r2SCAN gives AlAu4AgSc2 (R-3m) an Au–Al nearest-neighbor distance of 2.69 Å, a Sc–Au nearest-neighbor distance of 2.78 Å and an Ag–Au nearest-neighbor distance of 2.91 Å.
r2SCAN predicts that NbNa2CsO4 (I-42m) has a Nb–O nearest-neighbor distance of 1.86 Å, a Na–O nearest-neighbor distance of 2.39 Å and a Cs–O nearest-neighbor distance of 2.95 Å.
r2SCAN gives Al3NiY3Si2 (P-62m) a Ni–Al nearest-neighbor distance of 2.62 Å, an Al–Si nearest-neighbor distance of 2.70 Å and an Y–Ni nearest-neighbor distance of 2.78 Å.
r2SCAN predicts that ZnIrLa4 (F-43m) has a La–Ir nearest-neighbor distance of 2.91 Å, a smallest zinc–zinc separation d_min of 2.99 Å and a La–Zn nearest-neighbor distance of 3.50 Å.
r²SCAN+rVV10 gives C10H14CdN4O4 (P-1) a N–H nearest-neighbor distance of 1.04 Å, a C–H nearest-neighbor distance of 1.08 Å, a C–O nearest-neighbor distance of 1.26 Å, a C–N nearest-neighbor distance of 1.34 Å and a Cd–N nearest-neighbor distance of 2.28 Å.
r²SCAN+U predicts that NiMgP2O7 (P-1) has a P–O nearest-neighbor distance of 1.50 Å, a Ni–O nearest-neighbor distance of 1.96 Å and a Mg–O nearest-neighbor distance of 2.01 Å.
r2SCAN predicts that Ru2MnHf (Fm-3m) has a Hf–Ru nearest-neighbor distance of 2.71 Å and a Mn–Ru nearest-neighbor distance of 2.71 Å.
r2SCAN predicts that Ag2Pd9Fe (P4/mmm) has a Fe–Pd nearest-neighbor distance of 2.69 Å, a smallest palladium–palladium separation d_min of 2.69 Å and a Pd–Ag nearest-neighbor distance of 2.78 Å.